## ZrO2 (Pca2₁), (101) orientation, -1% biaxial strain, uniform P reversal, polar ↔ spacer layer exchange
HSE06 on r2SCAN+rVV10 geometries results
remark: another path to the same state is lower
calculated band-gap energy (at the transition state): 6.0 eV

## rock-salt GaN co-doped with 12.5 at.% Zn and 4.17 at.% W (cation basis), unstressed, disorder represented by a single Ga40Zn6W2N48 quasirandom cell
r2SCAN+rVV10 results
remark: the same calculation in HSE06 missed its lab check
calculated band-gap energy (counting any defect levels): 1.4 eV

## antipolar orthorhombic Pbca Hf0.5Zr0.5O2, epitaxial constraint: polar phase (011), biaxial strain -3%, orientation of lowest energy for this phase, 1 SQS, Hf16Zr16O64
PBEsol results
remark: not checked against measurements
calculated band-gap energy: 4.0 eV

## wurtzite ZnO doped with Ge (2.08% of cation sites), charge-compensated by cation vacancies (2.08% of cation sites), unstressed, disorder represented by a single Zn46GeO48 quasirandom cell
HSE06 on r2SCAN+rVV10 geometries results
remark: this method missed its lab check
calculated band-gap energy (counting any defect levels): 2.4 eV

## 1L CuLaP2Se6 (CuInP2S6 prototype), P↑, relaxed from a polar initial configuration
PBEsol with spin-orbit coupling results
remark: not checked against measurements; another form is lower than the polar one
calculated band-gap energy: 1.4 eV

## monoclinic (P21/c) HfO2 with Al on 6.25% of the cation sites and H on 3.12% of the anion sites, stress-free, one quasi-random Hf30Al2O62H2 cell
HSE06 results
remark: not checked against measurements
calculated band-gap energy (counting any defect levels): 5.5 eV

## wurtzite AlN with P on 2.08% of the anion sites, stress-free, Al48PN47 cell
HSE06 on r2SCAN+rVV10 geometries results
remark: this method missed its lab check
calculated band-gap energy (counting any defect levels): 4.7 eV

## wz-AlN:Zn,Si with 16.7% Zn and 16.7% Si as percentages of all cation sites, (0001)-oriented film at -1% epitaxial strain, biaxial, one Al32Zn8Si8N48 special quasirandom structure, uniform switching through the hexagonal layered (h-BN-type) phase
HSE06 on r2SCAN+rVV10 geometries results
calculated band-gap energy (at the transition state): 4.0 eV

## wurtzite-structure ZnO with 4.17% of its cation sites occupied by Co, cell relaxed to zero stress, single Zn46Co2O48 SQS, all units switched together via the layered hexagonal phase
HSE06 on r2SCAN+rVV10 geometries results
remark: a structure has almost no gap, so the k-mesh may be too coarse
calculated band-gap energy (at the transition state): 2.2 eV

## gallium and phosphorus co-doped Hf0.5Zr0.5O2, antipolar orthorhombic phase (Pbca), at 9.38% and 9.38% of cation sites, respectively, unstressed, disorder represented by a single Hf13Zr13Ga3P3O64 quasirandom cell
PBEsol results
remark: not checked against measurements
calculated band-gap energy (counting any defect levels): 3.4 eV

## polar orthorhombic (Pca21) HfO2 with N on 3.12% of the anion sites and compensating vacancies on 1.56% of the O sites, (111) film at -2% biaxial strain, Hf32O61N2 cell, uniform polarization reversal through the tetragonal structure
HSE06 on r2SCAN+rVV10 geometries results
remark: the tetragonal structure is distorted
calculated band-gap energy (at the transition state): 5.1 eV

## polar orthorhombic (Pca21) Hf0.5Zr0.5O2 with Ba on 3.12% of the cation sites and compensating vacancies on 1.56% of the O sites, clamped to the polar phase's (001) plane at 0% biaxial strain, in its own lowest orientation, one quasi-random Zr16Hf15BaO63 cell
HSE06 on r2SCAN+rVV10 geometries results
remark: not checked against measurements
calculated band-gap energy (counting any defect levels): 5.4 eV

## rock-salt AlN co-doped with 16.7 at.% Be and 16.7 at.% Zr (cation basis), unstressed, disorder represented by a single Al32Be8Zr8N48 quasirandom cell
LDA results
remark: the same calculation in HSE06 missed its lab check
calculated band-gap energy (counting any defect levels): 1.7 eV

## La-doped polar orthorhombic HfO2 (Pca2₁) with La on 6.25% of cation sites and charge-compensating vacancies on 1.56% of O sites, film orientation (111), biaxial strain +2%, one Hf30La2O63 SQS, switching path: uniform, via tetragonal
HSE06 on r2SCAN+rVV10 geometries results
remark: the tetragonal structure is distorted
calculated band-gap energy (at the transition state): 5.0 eV

## monolayer H-MoTe2 on a polar monolayer of α-In2Se3, 2×2 on √3×√3 cells, rotated by 30°, the polar layer strained to fit, the polar layer's dipole away from H-MoTe2, which lies on its sixfold side
optB86b-vdW results
remark: not checked against measurements; rough, as the gap is nearly or fully closed; a negative gap means that bands overlap
calculated band-gap energy: 0.0 eV

## cation-codoped polar orthorhombic Hf0.5Zr0.5O2 containing La (6.25% of cation sites) and P (6.25% of cation sites), stress-free, one Hf14Zr14La2P2O64 SQS, most favourable unconstrained ferroelectric reversal path identified in a cell of 32 f.u.
HSE06 on r2SCAN+rVV10 geometries results
remark: the polar phase is strongly distorted; a more distorted form of the stress-free polar phase is lower
calculated band-gap energy (at the transition state): 5.3 eV